Calculated properties

At the LAK on r2SCAN geometries level, a Ga atom (neighbours O at 1.84, 1.85 and 1.97 Å; nearest metal Zn at 2.80 Å; 2.26 Å from the defect) with the most spin in its sphere at an O vacancy (charge +1; the missing O was bonded to 2 Ga and 2 Zn; nearest metals Ga at 2.2 Å, Ga at 2.3 Å, Zn at 2.4 Å, Zn at 2.6 Å and Ga at 3.5 Å) in amorphous Ga-Zn mixed oxide with a molar Ga-to-Zn ratio of 2:1 (remark: a learned potential made the glass; this form is never the stable one in HSE06) shows a s-projected atomic spin population (PAW sphere) of 0.114 electrons, a p-orbital spin population in the atom's PAW sphere of 0.105 electrons and a local d spin magnetization in the PAW sphere of 0.008 electrons.

According to PBEsol (partly with r2SCAN force constants) + T-matrix, Sn on B's site in BN (F-43m) (charge +1) (remark: not checked against measurements; the defect's scattering is probably a little low; a weak resonance can come from the cell's size; from a small supercell, whose images affect the defect strongly) has a resonant frequency of phonon–defect scattering of 5.3 THz.

According to PBE0-D3(BJ)/SMD//B3LYP-D4 with no outer waters, the aqueous conversion of [Zn(H3SiO4)(H2O)5]⁺ (octahedral, singlet, ligand bound by 1 O, protonated at O ×3) to [Zn(H3SiO4)(H2O)4]⁺ (trigonal bipyramidal, singlet, ligand bound by 1 O, protonated at O ×3) (balanced by liquid water; ligand, in any protonation state: silicate) (remark: not checked against measurements) has a standard free energy change ΔG° at 25 °C of 2.8 kJ/mol.

According to rev-vdW-DF2, substitutional Ni on one Si site 1.5 Å below the Si-terminated CoSi2(111) surface (remark: this method missed its lab check on pure metals; the thin clean slab is slightly more stable with its upper planes slid) has a formation energy of substitutional Ni with respect to elemental solid Si and ferromagnetic bulk Ni of 0.80 eV and a seg. energy (ref. like site at depth 6.1 Å, negative favors this site) of 0.15 eV.

According to r2SCAN+rVV10, a loss peak (mostly the Ge-H stretch of GeH bonded to three Ge; the lower in wavenumber of 2 such) in the infrared difference spectrum (after less before, reacting groups only, field normal to the surface, 20 cm-1 line width) of the step H2S(g) → SH* + H* (at two bonded surface atoms (bare Ge and bare Ge)) on otherwise hydrogen-covered germanium (110) face (1.4 nm² surface cell) (remark: not checked against measurements; this method's intensities are noisy on Si and Ge, and weak ones by twofold or more; the product may have lower forms) has an equivalent single-line IR intensity of the bleach (peak-height basis, per cell) of 15 km/mol.

According to RPBE, missing O atom near the interface of an Al2O3 film on Si(001) (0.2 Å into the amorphous Al2O3 from interface 1, the upper (001) face of Si against Al2O3, total charge 0, reaction: among the atoms of the O vacancy + H2, a step that breaks Si-Si, Al-O, O-Al, O-Al and H-H and forms Si-H, Si-H, Si-H and Al-H) (remark: one path at one site in one model; a more direct path may be much lower; not checked against measurements) has a barrier for the forward reaction of 1.70 eV and a reverse barrier of 1.08 eV.

At the HSE06 on r2SCAN geometries level, an O atom (bonded to 1 Ga and 2 Zn; 3.17 Å from the defect) at an O vacancy (charge 0; the missing O was bonded to 1 Ga and 2 Zn; nearest metals Ga at 1.6 Å, Zn at 1.7 Å, Zn at 1.8 Å, In at 3.0 Å and Ga at 3.4 Å) in a-In–Ga–Zn–O with cation ratio In:Ga:Zn = 5:1:3 (remark: such values missed their lab check; a learned potential made the glass) shows a NQCC C_Q for ¹⁷O of 5.34 MHz.

At the ωB97M-V//PBE0-D3(BJ) level, the gas-phase reaction NiMe2(tmeda) → NiMe2 + tmeda (tmeda: tetramethylethylenediamine) (remark: not checked against measurements; unsure, as CCSD(T) disagrees; a ground state's spin is unsure) shows a bond dissociation enthalpy at 298 K of 175.0 kJ/mol, a Gibbs free energy of reaction at 298 K and 1 bar of 106 kJ/mol, a Gibbs free energy of reaction at 500 K and 1 bar of 61 kJ/mol and a Gibbs free energy of reaction at 700 K and 1 bar of 18 kJ/mol.